First-principles data

r2SCAN gives trigonal Nb<sub>2</sub>W<sub>3</sub>Mo<sub>4</sub> (P-3m1) a density ρ of 12.80 g/cc, a signed distance to the hull of all other phases (positive above) of -1 meV atom⁻¹, an E<sub>coh</sub> of 6.68 eV/atom and a total density of states (TDOS) at E<sub>F</sub> of 0.43 per eV per atom.
r2SCAN+rVV10 predicts that BeTe (F-43m) (no spin) has a ΔE<sub>f</sub> of -0.46 eV/atom.
r2SCAN gives orthorhombic LiDyO<sub>2</sub> (Pnma) a ΔE<sub>f</sub> of -3.20 eV/atom.
HSE06 gives trigonal Cs<sub>2</sub>HfF<sub>6</sub> (cesium hexafluorohafnate) (P-3m1) a ΔE<sub>f</sub> of -3.58 eV/atom.
r2SCAN+U+rVV10 predicts that MnTaOF5·4H2O (P21) has a computed band-gap energy of 2.97 eV.
r2SCAN gives tetragonal Sc<sub>7</sub>In<sub>3</sub>N<sub>2</sub> (I4/mmm) a density ρ of 4.89 g/cc, a signed distance to the hull of all other phases (positive above) of 62 meV atom⁻¹, an E<sub>coh</sub> of 4.84 eV/atom and a total density of states (TDOS) at E<sub>F</sub> of 0.18 per eV per atom.
r2SCAN predicts that orthorhombic Zn<sub>2</sub>InPN<sub>4</sub> (Pmn2<sub>1</sub>) has an effective mass of electrons of 0.28 m₀.
HSE06, as a correction to r2SCAN gives a (010)-oriented surface of monoclinic CsCuTe<sub>3</sub> (C2/c) an ionisation energy (IE) of the most stable crystal face calculated with HSE06 of 3.97 eV and a HSE06 electron affinity of 2.98 eV.
r2SCAN+rVV10 predicts that orthorhombic LuAgSe<sub>2</sub> (P2<sub>1</sub>2<sub>1</sub>2<sub>1</sub>) has a modulus of rigidity of 26 GPa and an elastic modulus of 69 GPa.
r2SCAN gives MgFe47Ge16 (I4/mmm) a modulus of rigidity of 72 GPa and an elastic modulus of 188 GPa.
r2SCAN+rVV10 predicts that LaAuTl2 (I4/mmm) has a volume per atom of 26.1 A^3/atom.
HSEsol predicts that LiNbO3-type zinc metatitanate (R3c) has a volume per atom of 10.0 A^3/atom.